Calculated properties

the reactant complex of the gas-phase protolysis RhF6 + H2O2 → Rh(OOH)F5 + HF, quartet; PW6B95-D3(BJ)//ωB97X-D3(BJ) (remark: not checked against measurements); 298 K enthalpy referenced to the isolated reactants: -223.7 kJ/mol
a parallel bilayer of MgCl2 on PtSe2 sliding from AbC AbC to AbC BcA stacking, sites lettered from the bottom, anions in capitals, strained to a common lattice; rev-vdW-DF2 (remark: not checked against measurements; sensitive to the choice of valence shells); interlayer binding energy (in AbC BcA stacking): 13.61 meV/Å²; energy barrier for sliding out of AbC BcA stacking: 12.07 meV per unit cell; sliding barrier per area (out of AbC BcA stacking): 1.026 meV/Å²; sliding barrier out of AbC AbC stacking: 10.97 meV per unit cell; peak interlayer shear stress (out of AbC BcA stacking): 236 MPa
α-cristobalite SiO2(101) with a single-silanol density of 4.9 nm⁻², band of the O-H stretch of hydrogen-bonded OH bonded to La and Si (the lower in wavenumber of 2 such; one mode per cell) at the reacting site before the step La-O-H* + Hf(NMe2)4 → La-O-Hf(NMe2)3* + HNMe2 (earlier: LaCp3 binds at O-H and loses Cp as CpH, then H2O replaces the grafted group's Cp with OH, releasing CpH (twice)), cell area 1.6 nm²; rev-vdW-DF2 (remark: such values missed their lab check in r2SCAN+rVV10; other bonds also changed, which the equation doesn't show); vibrational frequency in the harmonic approximation: 2873 cm^-1
amorphous phase of In-Ga-Zn-O with 4:2:3 cation stoichiometry, In atom (bonded to 5 O; 2.91 Å from the defect) at interstitial H (charge +1; as a hydroxyl; nearest metals In at 2.6 Å, In at 2.7 Å, In at 2.8 Å, In at 2.9 Å and Ga at 3.1 Å); r2SCAN (remark: such values missed their lab check, which had only other elements; a learned potential made the glass); indium-115 quadrupolar coupling C_Q: -127 MHz; asymmetry parameter of the nuclear quadrupole interaction: 0.62
Ge–Si bond scission in aqueous GeH2(OH)-SiH3, a molecular model of SiGe, by H2O with the aid of H3PO4, extra explicit H2O: 3, etchant: 1 mol/L, pathway: direct, no adduct; LC-ωPBE-D3(BJ)/SMD//B3LYP-D4 (remark: this method missed its lab check; the change with temperature is unreliable; ωB97M-V's barriers for Ge and SiGe are far above those from measured etch rates); log10 of the per-bond transition state theory rate in s⁻¹ at 80 °C in 1 M etchant: -15.1; log10 of the per-bond transition state theory rate in s⁻¹ at 160 °C in 1 M etchant: -11.8
m-hafnium oxide, Sc-on-Hf substitution paired with an In-on-Hf substitution, charge -1, spin 1/2, about C1 symmetry, nucleus: Sc with 7 O at 2.09 to 2.26 Å, part of the defect, 2.1 Å from the atom with the most spin; DD-PBE0 on HSE06 geometries (remark: a lower, rearranged state exists); net unpaired spin inside the atomic Voronoi polyhedron: -0.013 electrons
alpha-alumina, Zn-on-Al substitution paired with a F-on-O substitution, charge -1, spin 1/2, about C1 symmetry, nucleus: O with 3 Al at 1.81 to 1.90 Å and 1 Zn at 1.93 Å, 1.93 Å from the atom with the most spin; PBEsol on HSE06 geometries (remark: this charge is never the stable one); ¹⁷O isotropic hyperfine coupling constant: -71.6 MHz; anisotropic part b of the ¹⁷O hyperfine interaction (A∥ = a_iso + 2b): -6.32 MHz; e²qQ/h for ¹⁷O: 1.83 MHz; net unpaired spin inside the atomic Voronoi polyhedron: 0.047 electrons
amorphous phase of In-Ga-Zn-O with 5:1:6 cation stoichiometry, O atom (of a hydroxyl; neighbours In at 2.24 Å (which has 6 O), In at 2.28 Å (6 O), In at 2.34 Å (6 O); H at 0.996 Å; 1.0 Å from the defect) at interstitial H (charge +1; as a hydroxyl; nearest metals Zn at 2.4 Å, In at 2.5 Å, In at 2.6 Å, In at 2.7 Å and In at 3.0 Å); LAK on r²SCAN geometries (remark: such values missed their lab check; a learned potential made the glass; the structure isn't a minimum in HSE06); ¹⁷O quadrupolar coupling constant C_Q: -5.11 MHz; asymmetry parameter of the nuclear quadrupole interaction: 0.05
CdF2(111), reaction Cd(NMe2)* + F* + Ga(NMe2)3(g) → Cd(NMe2)2* + GaF(NMe2)2(g) at a top Cd atom (originally bonded to 7 F), 1.50 nm² cell; HSE06-D3(BJ)//r²SCAN+rVV10 (remark: not checked against measurements; a state may be metastable); reaction energy for uptake of the ligand: 0.35 eV
interstitial H near the interface of HfO2/SiO2 on Si(001), 2.8 Å into the amorphous SiO2 from interface 3, the second interface of SiO2 with HfO2, bonded to 1 O at charge +1, bonded to 1 Si at charge -1, Fermi level at the VBM of Si, against H2 molecules; r2SCAN (remark: one site in one model; not checked against measurements); formation energy of the defect with charge q = +1: 0.24 eV
gaseous Cr(C6H6)(CO)2, name: (benzene)dicarbonylchromium; ωB97M-V//ωB97X-D3(BJ) (remark: a ground state's spin is unsure; spin-contaminated); anion relaxation energy (E_relaxed − E_neutral geometry): -0.19 eV
third transition state in the aqueous oxidation of the Si-Si bond of Si(OH)3-SiH2PH2 (a cluster model of phosphorus-doped silicon) by H2O2, 3 further explicit waters, etchant at 1 mol/L, multistep oxidation; at this point: Si-O forms, Si-Si breaks, O-O breaks and 2 H transfers; B3LYP-D4/C-PCM; internuclear distance of the scissile Si–Si bond to the leaving group: 2.454 angstrom; unsigned wavenumber of the imaginary mode: 448 cm^-1
amorphous ternary oxide containing gallium and zinc in a mole ratio of 1 to 2, O atom (bonded to 1 Ga and 3 Zn at 1.88 to 2.04 Å), non-defective cell, melt-quench realization 4; HSE06 on r²SCAN geometries (remark: such values missed their lab check; a learned potential made the glass); ¹⁷O quadrupolar coupling constant C_Q: -3.55 MHz
orthorhombic zirconium disilicide [Cmcm, orthorhombic], Ta diffusing by the vacancy mechanism, replacing Zr, paired with a vacancy on the Zr sublattice, axis lengths c < a < b; PBEsol on r²SCAN geometries (remark: not checked against measurements); E_b(solute–vacancy), with E_b > 0 for attraction: 0.27 eV
SiCl3OH(a) → SiCl2OH(a) + Cl(a) on the Si-terminated (110) face of Mo5Si3; harmonic transition-state theory on rev-vdW-DF2 (remark: this method missed its lab check on barriers); log10(k_1/s⁻¹), forward step, T = 200 °C: 5.7; log10(k_1/s⁻¹), forward step, T = 300 °C: 6.8; log10(k_1/s⁻¹), forward step, T = 400 °C: 7.6; common logarithm of the rate constant of the back reaction in s⁻¹ per site, at 300 °C and unit coverages: -6.6; log10 of the reactive sticking coefficient at 300 °C: -6.1
Sr(SO4)(OH)(H2O)5⁻ (aq), capped trigonal prismatic, singlet, ligand bound by 1 sulfuryl O; ligand, in any protonation state: sulfate; B3LYP-D4/C-PCM with no outer waters; oxygen–hydrogen bond length for the most positive hydrogen: 0.970 angstrom; vibrational ZPE: 388.2 kJ/mol; coordination number of the Sr center: 7
hfac adsorbed on Ir(100), hfac: hexafluoroacetylacetonate; RPBE//rev-vdW-DF2 (remark: the same calculation in rev-vdW-DF2 missed its lab check); formation energy relative to H2O(g), CH4(g), HF(g) and H2(g): 11.25 eV
HfO2 (polar orthorhombic Pca2₁) doped with Mg on 6.25% of the cation sublattice and charge-balanced by vacancies on 3.12% of O sites, (111) film, equibiaxial strain -2%, one SQS realization, cell contents Hf30Mg2O62; PBEsol (remark: not checked against measurements); tr(ε^S)/3 (static, relative): 21.4; κ along the surface normal of the film (static, fixed strain): 23.4; average ion-clamped dielectric constant ε_∞: 4.99; clamped static relative permittivity along a (long axis): 18.7; static dielectric tensor component ε_22 at constant strain: 22.0; ε_33^S (static, polar axis c): 23.6
gaseous CuMe, name: methylcopper; binary-encounter-Bethe (BEB) theory on G0W0 levels//ωB97X-D3(BJ) (remark: not checked against measurements); total electron-impact ionization cross section at 70 eV: 7.39 Å²; total electron-impact ionization cross section at 100 eV: 7.54 Å²; total electron-impact ionization cross section at 200 eV: 6.74 Å²; total electron-impact ionization cross section at 500 eV: 4.57 Å²; total electron-impact ionization cross section at 1000 eV: 2.98 Å²
AlI3(ads) on (Al,Sc)-terminated Al3Sc(111) with N(CH3)2(ads) already present at 4.3 nm⁻², surface cell area 1.16 nm²; RPBE//rev-vdW-DF2 (remark: the same calculation in rev-vdW-DF2 missed its lab check on clean surfaces; an adsorbed state may be short-lived; it binds differently on the clean surface); change in adsorbate binding energy from the clean surface (positive = weakened, negative = strengthened): 1.80 eV
CO2 on the Si-terminated (110) surface of Mo3Si precovered with 17.0 O/nm², surface cell area 1.35 nm²; optB88-vdW//rev-vdW-DF2 (remark: the same calculation in rev-vdW-DF2 missed its lab check on clean surfaces; the surface itself rearranges; the layer rearranges into a lower form than its reference; an adsorbed state may be short-lived; the layer has a lower arrangement that the search missed; the search may have missed a lower arrangement of the layer; may include a further rebuilding of the surface; it binds differently on the clean surface); change in adsorbate binding energy from the clean surface (positive = weakened, negative = strengthened): 0.06 eV
cubic rhodium [Fm-3m, cubic], cleavage fracture on a (111) plane decorated with Ta_Rh substitutional defects, 4.0 Ta atoms/nm² (1 per 4 primitive surface cells), charge-neutral supercell, cleaved between atomic layers 2.19 Å apart; PBEsol on rescaled r²SCAN geometries (remark: not checked against measurements; may be of another magnetic state); rigid ΔW_sep per Ta atom (doped minus pure crystal): 0.48 eV; critical stress σ_c for rigid cleavage, estimated at the r²SCAN peak-stress opening: 38.6 GPa; estimated change in peak cohesive stress (σ_max − σ_max,pure)/σ_max,pure at the r2SCAN peak-traction opening: 2.0 %
(NH2 + H)/AlN(10-10) at full coverage (one NH2 atop each surface Al, one H atop each surface N), band of the bend of NH bonded to Al and Hf (mixed with the antisymmetric Hf-N stretch of NH2 bonded to Hf; the lower in wavenumber of 2 such; one mode per cell) at the reacting site after the step N-H* + N-Hf(NH2)3* → (N)2Hf(NH2)2* + NH3 (earlier: HfCl4 binds at N-H and loses Cl as HCl, then NH3 replaces the grafted group's Cl with NH2, releasing HCl (three times)), cell area 0.9 nm²; r²SCAN+rVV10 (remark: the product may have lower forms); vibrational frequency in the harmonic approximation: 560 cm^-1
bare NiSi(010), in the setting Pnma, whose b is the shortest axis, O atom (bonded to C; O-C 1.14 Å; one of 3 alike) of intact adsorbed dicobalt hexacarbonyl tert-butylacetylene, coverage 0.44 per nm²; r²SCAN+rVV10 (remark: the thin slab distorts; the surface is metastable, as it has a lower form; partly dissociated, with a bond stretched by over 18%; a bond of the surface opens); height above the topmost non-hydrogen atom of the adsorbate-free surface: 5.0 angstrom
F on O's site in amorphous In-Ga-Zn oxide (In:Ga:Zn = 5:1:3), at an O site originally bonded to Zn at 2.10 Å, In at 2.10 Å, In at 2.12 Å, In at 2.33 Å; HSE06 (remark: a learned potential made the glass; not checked against measurements; one site in one model); Fermi level, counted upwards from the conduction band minimum, at which the ion takes two electrons and parts into a neutral O vacancy and a distant ion (charge +1): 0.75 eV
cleavage of the Y–O bond by aqueous HF2⁻ in the YCl2(H2O)-OY(OH)2(H2O) cluster model of Y2O3, microsolvated by 3 extra waters, 1 mol/L etchant, metal binds the entering ligand first; r²SCAN-D4/SMD//B3LYP-D4 (remark: this method missed its lab check; includes the metal's uptake of water; the metal may hold too few waters; forms with a further bridge, which can be much lower, were left out); relative free energy of TS2 at 25 °C (Y-F bond formation, separated reactants taken as zero): -122.4 kJ/mol
amorphous phase of In-Ga-Zn-O with 4:1:1 cation stoichiometry, In atom (bonded to 6 O; 2.64 Å from the defect) at interstitial H (charge +1; as a hydroxyl; nearest metals Zn at 2.5 Å, In at 2.6 Å, In at 2.6 Å, In at 3.3 Å and Zn at 3.4 Å); r2SCAN (remark: not checked against measurements; a learned potential made the glass; without the cell's charged background, about 0.2 eV higher per unit of positive charge; with the core hole its sign may differ); ΔE_B(In 1s, initial state) with respect to the pristine-film In average: -0.46 eV; In 1s binding energy shift without final-state effects, relative to the same atom in the absence of the defect: 0.05 eV
Si3Ge (space group P-4m2) in which Pb replaces 6.25% of the Ge atoms (7.5×10²⁰ cm⁻³), ordered alloy, neutral dopants in a periodic supercell, undoped r2SCAN lattice parameters, without SOC; LAK on r²SCAN geometries (remark: the same calculation in HSE06 missed its lab check); theoretical bandgap shift upon doping, measured between the host-like band edges: -0.110 eV
cubic yttrium oxide, Si-on-Y substitution, 6-fold O-coordinated Y site, mean distance 2.28 Å, total magnetic moment 0 μB for q = +1 and 1 μB for q = 0; HSE06 (remark: one charge is never the lowest (negative U)); (0/1+) defect level above the top of the valence band: 4.95 eV; (0/1+) defect level below the bottom of the conduction band: 0.71 eV
WC [P-6m2], WC-type structure, in compression along [2-1-10], other stresses relaxed; r2SCAN (remark: the structure may change to another form before the highest stress; past the first instability in r2SCAN); interatomic distance of the most elongated W-C neighbor pair at 22% strain in compression: 2.182 angstrom; interatomic distance of the most elongated W-C neighbor pair at 23% strain in compression: 2.205 angstrom; interatomic distance of the most elongated W-C neighbor pair at 24% strain in compression: 2.228 angstrom; interatomic distance of the most elongated W-C neighbor pair at 26% strain in compression: 2.254 angstrom; interatomic distance of the most elongated W-C neighbor pair at 28% strain in compression: 2.269 angstrom; interatomic distance of the most elongated W-C neighbor pair at 30% strain in compression: 2.304 angstrom
cubic ceria [Fm-3m, cubic], mode I cleavage on (110), CaF2 prototype, layer spacing at the cut 1.92 Å, each side ending in a mixed Ce/O plane; PBEsol on rescaled r²SCAN geometries (remark: not checked against measurements; may depend on the slab's thickness); relaxed cleavage energy (sum over both faces, 1×1 cell): 2.31 J m-2
amorphous ternary oxide containing indium and gallium in a mole ratio of 1 to 1, In atom (bonded to 5 O at 2.12 to 2.26 Å), non-defective cell, melt-quench realization 5; r2SCAN (remark: such values missed their lab check, which had only other elements; a learned potential made the glass; the sign means little, as η is near 1); indium-115 quadrupolar coupling C_Q: -247 MHz; asymmetry parameter of the nuclear quadrupole interaction: 0.98